Simulation summary

When one F atom captured by the Hf monovacancy in Hf1 N1 in Fm-3m, #225 (F uptake from HF with H2 evolution, at a site bordered by 3 Hf and 4 N, counting the cost of creating the vacancy by moving one Hf to its elemental phase) is calculated with r2SCAN+rVV10 on rescaled r2SCAN geometries (remark: not checked against measurements), the solution energy without ZPE correction is 2.81 eV and the heat of solution with the ZPE correction calculated in r2SCAN is 2.78 eV.
We ran DFT-HSE06 on a silicon vacancy in sinoite (Si2N2O) (charge -3, spin 1/2, about C1 symmetry, nucleus: N with 2 Si at 1.63 to 1.64 Å, 2.77 Å from the atom with the most spin) and found that its smallest-magnitude principal value of the ¹⁴N hyperfine tensor is 24.1 MHz, its intermediate-magnitude principal value of the ¹⁴N hyperfine tensor is 24.5 MHz, its ¹⁴N hyperfine A-tensor eigenvalue with the largest absolute value is 50.9 MHz and its core spin-polarisation contribution to the ¹⁴N Fermi contact term is -8.36 MHz.
We ran LAK on r2SCAN geometries on an In atom (bonded to 7 O; to 6 O without the defect; 3.93 Å from the defect) at an O vacancy holding two H (charge 0; as two H on metals; the missing O was bonded to 3 In; nearest metals In at 2.0 Å, In at 2.1 Å, In at 2.3 Å, In at 2.8 Å and In at 3.3 Å) in indium zinc oxide (amorphous, 5 In per 1 Zn) (remark: such values missed their lab check, which had only other elements; a learned potential made the glass) and found that its indium-115 quadrupolar coupling C_Q is 93 MHz.
We ran r2SCAN+rVV10//rev-vdW-DF2 on the reaction Ni(tmeda)Cl* → NiCl* + tmeda* on Al/Ni-terminated NiAl(110) (tmeda: tetramethylethylenediamine) (remark: the same calculation in rev-vdW-DF2 missed its lab check) and found that its activation barrier relative to the adsorbed reactant is 0.79 eV.
When Ru_3 on clean TiN(100) (no chemical reaction with the support) is calculated with r2SCAN+rVV10 (remark: this method missed its lab check), the energy of the heaped or upright form less the flat-lying form is 0.80 eV.
When H_i defect in amorphous In-Zn oxide, cation ratio In:Zn = 1:3 (153-atom supercell, sample 5) is calculated with HSE06 (relaxed in HSE06) + transition-state theory with r2SCAN prefactors (remark: a learned potential made the glass; the activation energy is too high, to judge by measurements; the highest saddle's energy is only estimated), the log₁₀(D / cm² s⁻¹) in charge state +1 at 100 °C is -19.5, the log₁₀(D / cm² s⁻¹) in charge state +1 at 200 °C is -15.7, the log₁₀(D / cm² s⁻¹) in charge state +1 at 300 °C is -13.3 and the log₁₀(D / cm² s⁻¹) in charge state +1 at 400 °C is -11.5.
When the reaction N-[C4H8O]* + Hf(MeCp)2Me(OMe) → N-Hf(MeCp)2(OMe)* + [C4H8O]Me* (Hf(MeCp)2Me(OMe) = methoxo(methyl)bis(methylcyclopentadienyl)hafnium) at a full inhibitor layer of butanal (bound by butanal → C4H8O*; 0.9 per nm²) on non-crystalline Si3N4 with 4.3 surface NH2 and 4.3 surface NH per square nanometer (10 Pa gas pressure, 1.16 nm² cell) is calculated with transition-state theory on optB88-vdW//r2SCAN+rVV10 (remark: not checked against measurements; a structure isn't fully relaxed; from a constrained structure, not a true saddle; its edge-sharing tetrahedra may be unusually reactive; one patch of a glass that a learned potential made; the slab has a lower form; with estimated vibrations), the log10 of the rate constant from the adsorbed state in s⁻¹ at 250 °C is -32.4.
We ran HSE06-D3(BJ)//r2SCAN+rVV10 on the reaction O-H* + Hf(NMe2)4 → O-Hf(NMe2)3* + HNMe2 (Hf(NMe2)4 = tetrakis(dimethylamido)hafnium) at a full inhibitor layer of acetylacetone (enol) (bound by Hacac + OH* → C5H7O2* + H2O; 2.0 per nm²) on amorphous TiO2 with 4.1 OH per nm² (1.46 nm² cell) (remark: not checked against measurements; one patch of a glass that a learned potential made) and found that its energy of the transition state with respect to the separated reactants is -0.45 eV, its E_TS − E_IS, with the adsorbed state as initial state (IS) is 0.72 eV, its E_TS(inhibited) − E_TS(uninhibited), each at its best site is 1.88 eV, its final-state energy with products adsorbed, relative to reactants at infinite separation is -2.01 eV and its reaction energy from the separated reactants to the separated products is -1.56 eV.
When gaseous GaCl3(CO)⁺ (doublet, cation of: carbonyltrichlorogallium) is calculated with ωB97X-D3(BJ), the maximum Hirshfeld atomic spin population for Cl is 0.50 and the Hirshfeld spin population on the carbonyl ligand is 0.00.
When Ir in place of one Ni atom 4.0 Å below the Ni/Si-terminated NiSi(111) surface (axes b < a < c) is calculated with r2SCAN+rVV10 on rescaled rev-vdW-DF2 geometries (remark: the same calculation in rev-vdW-DF2 missed its lab check on pure metals), the substitution energy of Ir for Ni relative to solid Ir and ferromagnetic bulk Ni is -0.42 eV.
We ran transition-state theory on ωB97M-V//r2SCAN+rVV10 on acetylacetone (enol) adsorbed on amorphous WO3 with 4.1 OH/nm² (model of the native oxide on W) (10 Pa gas pressure, 1.46 nm² cell) (remark: not checked against measurements; one patch of a glass that a learned potential made) and found that its log10 of the equilibrium fractional coverage of the molecular (non-dissociated) precursor state at 250 °C, ignoring its reactions is -5.1.
When polar orthorhombic (Pca21) ZrO2 with Al on 6.25% of the cation sites and compensating vacancies on 1.56% of the O sites ((111) film at +1% biaxial strain, one quasi-random Zr30Al2O63 cell, lowest unconstrained path found for polarization reversal in 32 formula units) is calculated with HSE06 on r2SCAN+rVV10 geometries (remark: not checked against measurements), the polarization reversal barrier is 22.9 meV per formula unit.
We ran r2SCAN+rVV10//rev-vdW-DF2 on B2* → 2 B* on the Si-terminated (10-12) surface of NbSi2 (remark: the same calculation in rev-vdW-DF2 missed its lab check; the surface itself rearranges; a lower path, on which other bonds change too, may exist) and found that its activation barrier relative to the adsorbed reactant is 0.95 eV.
We ran ωB97M-V//PBE0-D3(BJ) on the gas-phase reaction Ti(CH3)2Cp2 → Ti(CH2)Cp2 + CH4 (remark: this method missed its lab check on main-group barriers; unsure, as CCSD(T) disagrees) and found that its activation enthalpy at 298 K (one step) is 140.8 kJ/mol.
We ran PW6B95-D3(BJ)//ωB97X-D3(BJ) on the gas-phase reaction Si(OCH3)3(CH2CH2CH3) + SiH(OSiH3)3 → SiH(OCH3)2(CH2CH2CH3) + Si(OCH3)(OSiH3)3 (second reactant: a molecular model of a hydride; surface modeled: silica) (remark: not checked against measurements) and found that its ΔH‡(298 K) relative to separated reactants on the singlet surface is 69.4 kJ/mol.
We ran ωB97M-V//ωB97X-D3(BJ) on the gas-phase dissociative ionization e⁻ + Hf(NMe2)(OH)2 → Hf(OH)2⁺ + NMe2 + 2 e⁻ (remark: not checked against measurements) and found that its 0 K thermochemical limit for the reaction is 10.31 eV.
When the gas-phase dissociative ionization e⁻ + CHF=CH → CHF + CH⁺ + 2 e⁻ (parent molecule: 2-fluorovinyl radical) is calculated with ωB97M-V//ωB97X-D3(BJ) (remark: not checked against measurements), the 0 K thermochemical limit for the reaction is 16.97 eV.
When an O atom (bonded to 3 In; 2.88 Å from the defect) at an O vacancy holding one H (charge -1; as H on metal; the missing O was bonded to 1 In, 1 Ga and 2 Zn; nearest metals Ga at 1.9 Å, Zn at 2.4 Å, Zn at 2.5 Å, In at 2.9 Å and Ga at 3.4 Å) in a-InGaZnO4 cooled at a rate of 270 × 10¹² K/s is calculated with DFT-r2SCAN (remark: such values missed their lab check; a learned potential made the glass; it may ionize in a larger cell; metals trap two of the electrons, and in HSE06 such forms are almost never as stable as charge +1), the ¹⁷O quadrupolar coupling constant C_Q is 4.52 MHz and the asymmetry parameter of the nuclear quadrupole interaction is 0.77.
When C at the coincidence interface of Ir(111) with N-terminated wurtzite AlN(000-1) (one solute atom per 0.77 nm², matched at 4:3 surface cells, rotated by 30°, AlN strained by 1% and 1%) is calculated with DFT-r2SCAN (remark: not checked against measurements; an idealized interface, with no sites tried inside the AlN; includes a transfer of charge that parted faces wouldn't have), the bulk-to-free-surface segregation energy of an interstitial solute, bulk Ir to AlN fracture surface (negative ⇒ segregation favoured) is -3.49 eV.
We ran ωB97M-V/SMD//B3LYP-D4 with 12 explicit outer waters on the aqueous equilibrium [CrF4(H2O)2]⁻ ⇌ [CrF4(OH)(H2O)]²⁻ + H⁺ (remark: this method missed its lab check; the method's mean absolute error on like measurements is 1.6 log units) and found that its −log₁₀ K_a (T = 25 °C) is 9.7 and its ΔG° of reaction at 25 °C is 55.4 kJ/mol.
When Cl on O's site in ferroelectric LiTaO3 in R3c is calculated with DFT-HSE06, the nearest-neighbour Cl–Li distance, charge state +1 is 2.19 angstrom, the distance of the Cl atom from the lattice site, charge +1 is 0.37 angstrom, the nearest-neighbour Cl–Li distance, charge state 0 is 2.19 angstrom and the distance of the Cl atom from the lattice site, charge 0 is 0.39 angstrom.
We ran r2SCAN+rVV10//rev-vdW-DF2 on the reaction CH3CH2CH2C* → CH3CH2CHC* + H* on Al/Rh-terminated RhAl(110) (remark: not checked against measurements) and found that its ΔE_r (each adsorbed species calculated separately) is -0.23 eV.
We ran r2SCAN+rVV10 on one Al atom on a suspended graphene membrane with two adjacent carbon atoms missing (where the atom settles on the sheet) and found that its Bader charge of Al is 0.84 e and its nearest-neighbour Al–C distance is 2.35 angstrom.
When a Zn atom (neighbours O at 1.97, 2.01 and 2.03 Å; H at 1.61 Å; nearest metal Ga at 3.05 Å; 1.61 Å from the defect) at an O vacancy holding two H (charge +2; as one H on metal and a hydroxyl; the missing O was bonded to 2 In, 1 Ga and 1 Zn; nearest metals Zn at 1.9 Å, In at 2.2 Å, Ga at 2.4 Å, In at 2.6 Å and Zn at 3.2 Å) in amorphous In-Ga-Zn-O (In:Ga:Zn = 2:1:2) is calculated with LAK ΔSCF on r2SCAN geometries (remark: not checked against measurements; a learned potential made the glass; without the cell's charged background, about 0.2 eV higher per unit of positive charge), the ΔBE(Zn 2p) relative to the Zn mean in the defect-free film is 0.46 eV.